At the HSE06 with spin-orbit coupling where it matters, over all directions level, karrooite (MgTi2O5) [Cmcm] shows an effective mass of electrons of 2.05 mₑ.